First-principles data

Within harmonic transition-state theory on r²SCAN+rVV10//rev-vdW-DF2, H loss from Si2H6* to form SiH3SiH2* and H* on the Si-terminated (111) facet of C54-type TiSi2 already bearing 15.4 F adatoms per nm² (in-plane cell area 1.36 nm²) (remark: the same calculation in rev-vdW-DF2 missed its lab check on clean surfaces' barriers; the layer has a lower arrangement that the search missed; the surface itself rearranges; counts from the reactant's rearranged layer; the top may be too high, as its layer is in a higher form than the reactant's; may include a further rebuilding of the surface) is found to have a log10(reaction probability per collision from the gas) at 300 °C, site blocking by the layer ignored of -14.2.

Within harmonic transition-state theory on RPBE//rev-vdW-DF2, Ir(CH2CHCH2)(CO)3(ads) → Ir(CH2CHCH)(CO)3(ads) + H(ads) on Ir(211) at a CO precoverage of 7.7 nm⁻² (in-plane cell area 1.82 nm²) (remark: only an estimate, as no saddle converged; may be too fast, as any rise to the separated fragments isn't counted) is found to have a log10(reaction probability per collision from the gas) at 300 °C, site blocking by the layer ignored of -24.4.

the decomposition of surface-bound HCHO to surface-bound HCO and H on Mo(110) with 6.2 coadsorbed I atoms per nm² (in-plane cell area 1.12 nm²) was studied in harmonic transition-state theory on optB88-vdW//rev-vdW-DF2 (remark: the same calculation in rev-vdW-DF2 missed its lab check on clean surfaces' barriers; any barrier to entering the layer is left out), where its log10(reaction probability per collision from the gas) at 300 °C, site blocking by the layer ignored equals 0.0.

Within harmonic transition-state theory on rev-vdW-DF2, the reaction Rh(EtCp)(chd)* → Rh(chd)* + (EtCp)* on Rh(111) precovered with 7.6 O per nm² (1.57 nm² cell, chd: 1,3-cyclohexadiene) (remark: this method missed its lab check on clean surfaces' barriers; the layer has a lower arrangement that the search missed; counts from the reactant's rearranged layer; the top may be too high, as its layer is in a higher form than the reactant's; the search may have missed a lower arrangement of the layer; any barrier to entering the layer is left out; DFT didn't follow the whole path; may be too fast, as any rise to the separated fragments isn't counted) is found to have a log10(reaction probability per collision from the gas) at 300 °C, site blocking by the layer ignored of -6.7.

the decomposition of HCl* to Cl* and H* on the (10-12) surface of TaSi2, Si-terminated and precovered with 9.2 Cl per nm² (in-plane cell area 1.53 nm²) was studied in harmonic transition-state theory on r²SCAN+rVV10//rev-vdW-DF2 (remark: the same calculation in rev-vdW-DF2 missed its lab check on clean surfaces' barriers; the layer has a lower arrangement that the search missed; the surface itself rearranges; the layer rearranges into a higher form than its reference, and a lower one may exist; may include a further rebuilding of the surface; the layer is metastable), where its log10(reaction probability per collision from the gas) at 300 °C, site blocking by the layer ignored equals -11.4.

Within harmonic transition-state theory on RPBE//rev-vdW-DF2, CH3OH(ads) → CH2OH(ads) + H(ads) on Ru(0001) at a CO precoverage of 9.8 nm⁻² (in-plane cell area 1.02 nm²) (remark: any barrier to entering the layer is left out) is found to have a log10(reaction probability per collision from the gas) at 300 °C, site blocking by the layer ignored of -16.9.

Within harmonic transition-state theory on RPBE//rev-vdW-DF2, the reaction SiHCl3* → SiCl3* + H* on Si-terminated tetragonal MoSi2(112) precovered with 3.6 (Cp) per nm² (1.65 nm² cell) (remark: the barrier may be too high, as the path starts above the reactants' lowest state; the layer rearranges into a higher form than its reference, and a lower one may exist; the search may have missed a lower arrangement of the layer; the barrier may be too low, as DFT didn't follow the whole path; may be too fast, as any rise to the separated fragments isn't counted) is found to have a log10(reaction probability per collision from the gas) at 300 °C, site blocking by the layer ignored of -26.5.

the reaction Co(EtCp)2* → Co(EtCp)* + (EtCp)* on Si-terminated CoSi2(111) precovered with 4.7 I per nm² (1.49 nm² cell) was studied in harmonic transition-state theory on optB88-vdW//rev-vdW-DF2 (remark: the same calculation in rev-vdW-DF2 missed its lab check on clean surfaces' barriers; DFT didn't follow the whole path; may be too fast, as any rise to the separated fragments isn't counted), where its log10(reaction probability per collision from the gas) at 300 °C, site blocking by the layer ignored equals -11.0.

the reaction Cu(Me-amd)* → Cu* + Me-amd* on Al-terminated θ-CuAl2(001) precovered with 2.2 Me-amd per nm² (1.83 nm² cell, Me-amd: N,N'-dimethylacetamidinate) was studied in harmonic transition-state theory on rev-vdW-DF2 (remark: this method missed its lab check on clean surfaces' barriers; the layer has a lower arrangement that the search missed; the saddle has no imaginary mode on a rigid slab; the surface itself rearranges; any barrier to entering the layer is left out; may be too fast, as any rise to the separated fragments isn't counted), where its log10(reaction probability per collision from the gas) at 300 °C, site blocking by the layer ignored equals 0.0.

SiI2* → SiI* + I* on Si-terminated NbSi2(10-12) with 15.6 Si/nm² preadsorbed (in-plane cell area 1.53 nm²) was studied in harmonic transition-state theory on r²SCAN+rVV10//rev-vdW-DF2 (remark: the same calculation in rev-vdW-DF2 missed its lab check on clean surfaces' barriers; the layer has a lower arrangement that the search missed; the surface itself rearranges; the layer is metastable), where its reactive sticking coefficient at 300 °C (log10) equals 0.0.

Within harmonic transition-state theory on rev-vdW-DF2, the transfer of one chlorine atom from Al(CH3)2Cl* to the surface, leaving Al(CH3)2*, on CoAl(110) (Al/Co-terminated, 6.6 preadsorbed CO/nm²) (in-plane cell area 0.91 nm²) (remark: this method missed its lab check on clean surfaces' barriers; any barrier to entering the layer is left out; may be too fast, as any rise to the separated fragments isn't counted) is found to have a log10(reaction probability per collision from the gas) at 300 °C, site blocking by the layer ignored of -2.6.

Within harmonic transition-state theory on optB88-vdW//rev-vdW-DF2, the reaction SiH3CH3* → CH3* + SiH3* on Si-terminated tetragonal WSi2(112) precovered with 8.0 Cl per nm² (1.24 nm² cell) (remark: the same calculation in rev-vdW-DF2 missed its lab check on clean surfaces' barriers; the layer has a lower arrangement that the search missed; the surface itself rearranges; counts from the reactant's rearranged layer; the top may be too high, as its layer is in a higher form than the reactant's; may include a further rebuilding of the surface; only an estimate, as no saddle converged) is found to have a log10(reaction probability per collision from the gas) at 300 °C, site blocking by the layer ignored of -29.4.

the reaction Pt(CH3)3(Cp)* → Pt(cyclo[CCHCHCHCH])(CH3)3* + H* on Si-terminated PtSi(011) (axes b < a < c) precovered with 3.8 N(CH3)2 per nm² (1.58 nm² cell) was studied in harmonic transition-state theory on RPBE//rev-vdW-DF2 (remark: may be too fast, as any rise to the separated fragments isn't counted), where its log10(reaction probability per collision from the gas) at 300 °C, site blocking by the layer ignored equals -27.5.

Within harmonic transition-state theory on RPBE//rev-vdW-DF2, SiH3N(CH3)2* dissociation to SiH2N(CH3)2* and H* on the Ni/Si-terminated NiSi(111) surface at a preadsorbed Ni coverage of 7.8 nm⁻² (in-plane cell area 1.16 nm²) (remark: may be too fast, as any rise to the separated fragments isn't counted) is found to have a reactive sticking coefficient at 300 °C (log10) of 0.0.

Within harmonic transition-state theory on r²SCAN+rVV10//rev-vdW-DF2, the transfer of one fluorine atom from IrF6* to the surface, leaving IrF5*, on IrAl(110) (Al/Ir-terminated, 2.9 preadsorbed CH3CH(CH2)CH3/nm²) (in-plane cell area 1.02 nm²) (remark: the same calculation in rev-vdW-DF2 missed its lab check on clean surfaces' barriers; any barrier to entering the layer is left out; may be too fast, as any rise to the separated fragments isn't counted) is found to have a log10(reaction probability per collision from the gas) at 300 °C, site blocking by the layer ignored of 0.0.

Within harmonic transition-state theory on RPBE//rev-vdW-DF2, the surface reaction SiH3CH3* → SiH2CH3* + H* on CsCl-type RuSi (110), Ru/Si-terminated, carrying 14.4 Si per nm² beforehand (in-plane cell area 0.97 nm²) is found to have a reactive sticking coefficient at 300 °C (log10) of -13.0.